{"formula": "(101)-oriented tetragonal U3Si surface", "case": "film thickness 7.3 Å", "xc": "PET-OMat-S (machine-learned potential)", "surface energy [J/m²]": 1.60}
{"formula": "HfTiSnS6", "sg": "P3m1", "case": "neutral V_S center (site 1 of 6), periodic cell with 36 atoms", "xc": "DD-RSH-CAM", "theoretical widest gap near the Fermi level [eV]": 0.290, "theoretical gap between filled and empty levels [eV]": 0.290}
{"formula": "Zr10Ga6C", "sg": "P-31m", "case": "Ti substituting for Zr (site 3 of 3), 10% Ti", "xc": "LDA", "density of states within about 0.4 eV of the Fermi level [states/eV per atom]": 0.855}
{"formula": "Pd6ZnSi", "sg": "I4/mmm", "case": "(100) surface, 10.1 Å film", "xc": "HSE06", "theoretical band gap [eV]": 0.00}
{"formula": "ZnMnSiO5", "sg": "P-1", "case": "neutral O vacancy (site 5 of 5), 32-atom cell, from the pure elements", "xc": "HSE06", "remark": "not the ground state; doubtful: it includes the strain energy of another functional's geometry", "defect formation energy [eV]": 1.33}
{"formula": "AuInSb", "sg": "P3m1", "xc": "HSE06", "density of states within about 0.2 eV of the Fermi level [states/eV per atom]": 0.466, "mean Fermi velocity [10⁵ m/s]": 11.04}
{"formula": "Ba3Be3As2PH3", "sg": "R3", "xc": "HSE06", "elastic Debye temperature [K]": 383.9}
{"formula": "Ta2Co3Au2", "sg": "R-3m", "case": "(0001) surface, 13.3 Å film", "xc": "r2SCAN", "remark": "doubtful: the reference from which the result counts may be unsound", "surface energy [J/m²]": 0.96}
{"formula": "Sr4PbTe5", "sg": "I4/mmm", "xc": "r2SCAN", "volume [Å³ per atom]": 37.2}
{"formula": "Sc3GaN4", "sg": "C2/m", "xc": "HSE06", "theoretical widest gap near the Fermi level [eV]": 1.644, "theoretical gap between filled and empty levels [eV]": 1.644}
{"formula": "Nb5Si3", "sg": "Fmmm", "case": "Ti_Si center (10-fold site), 1 in every 12 substituted", "xc": "MACE-MPA-0 (machine-learned potential)", "substitution energy [eV]": 2.66}
{"formula": "(11-20)-oriented CoPt2Ni3 surface", "sg": "P3m1", "case": "film thickness 7.9 Å", "xc": "PBEsol", "work function [eV]": 4.93}
{"formula": "BaAu2Sn", "sg": "P63/mmc", "case": "Cu_Au center, doped with 6.25% copper", "xc": "r2SCAN", "lattice constant a [Å]": 4.757, "lattice constant c [Å]": 11.33, "mean distance from the doped site to its 10 nearest neighbours [Å]": 3.099, "change in volume per atom [%]": -0.316}
{"formula": "In3Ga3P2Sb3As", "sg": "P1", "xc": "HSE06", "theoretical band gap [eV]": 0.46}
{"formula": "(100)-oriented CaNi2SiAs surface", "sg": "I4mm", "case": "film thickness 4.0 Å", "xc": "PBEsol+DMFT", "largest lasting moment of a d shell in the paramagnet [μB]": 0.097, "largest instantaneous moment of a d shell [μB]": 0.959, "mass enhancement of the quasiparticles": 1.200}
{"formula": "CaRh3GaGe", "sg": "P-6m2", "xc": "N12", "density of states within about 0.4 eV of the Fermi level [states/eV per atom]": 0.507}